{"compound": "Rb2ZnSeSO6", "space_group": "R-3m, #166", "method": "DFT (PBEsol)", "theoretical E_g [eV]": 3.8}
{"compound": "HfZrS2Se2", "space_group": "P-3m1, #164", "system": "-2% equibiaxial strain in (0001)", "method": "HSEsol", "remark": "doubtful: the step to a band edge, which was taken from another method's bands, may not hold here", "theoretical E_g [eV]": 0.3}
{"compound": "ScB5N6", "space_group": "Amm2, #38", "system": "at the lattice parameters of AlB5N6", "method": "PBE+D3(BJ)", "theoretical E_g [eV]": 0.8}
{"compound": "Zr3TiO8", "space_group": "P-4m2, #115", "system": "P = 10 GPa", "method": "revPBE", "theoretical E_g [eV]": 2.3}